[DFT (r2SCAN)] HfZrO4 in P21, Re on Zr's site, an ordered alloy: net atomic charge of Re from Bader analysis, defect charge state +3 = 3.06 e, net atomic charge of Re from Bader analysis, defect charge state +2 = 2.83 e, net atomic charge of Re from Bader analysis, defect charge state +1 = 2.59 e, net atomic charge of Re from Bader analysis, defect charge state 0 = 2.27 e, net atomic charge of Re from Bader analysis, defect charge state -1 = 1.85 e, net atomic charge of Re from Bader analysis, defect charge state -2 = 1.41 e